a (100) superlattice of rutile TiO2 and GeO2, 1 and 1 cation planes in turn, stress-free | r2SCAN+rVV10 (remark: not checked against measurements) | excess energy over the rutile end members, 0.5 TiO2 + 0.5 GeO2: 23.0 meV per formula unit
aqueous-phase Si–O bond scission in the SiO2 cluster model Si(OSiH3)2F-OSiH3 by HF in the presence of H3PO4, 1 M pre-complexed etchant, +3 explicit H2O, associative route | r2SCAN-D4/SMD//B3LYP-D4 (remark: this method missed its lab check; in ωB97M-V/SMD it lies below a neighboring minimum, so is no barrier from that side) | G_rel of the 2nd TS (H transfer, 25 °C, reference: reactants at infinite separation): 38.6 kJ mol⁻¹
D019 Al3Y(0001) roughened by 0.5 monolayer of its own atoms on random lattice sites, configurational average (2 samples), supercell area A = 137 Å² | r2SCAN + Boltzmann transport (remark: this method missed its lab check on pure metals) | drift-momentum loss fraction 1 − p on electron scattering (specular = 0): 0.706 | dρ/d(1/t) per surface in the thick-film limit: 42.32 μΩ cm nm
N dangling bond (backed by three Ga) with added H near the interface of SiO2 on GaN(1-100), 0.9 Å deep in GaN, measured from interface 2 | HISS (remark: one site in one model; shallow levels aren't counted; a lower structure may be missing) | charge state stable throughout the band gap of GaN: 0.00 e